Simulation summary

According to rev-vdW-DF2, atomic Cl adsorbed on Si-terminated C54-TiSi2(111) precovered with 5.9 I per nm² (surface cell area 1.36 nm²) (remark: the surface itself rearranges; the layer has a lower arrangement that the search missed) has a net Bader charge on the adsorbate of -0.74 e, a work function change on adsorption of -0.07 eV and a highest harmonic wavenumber of the adsorbate of 305 cm-1.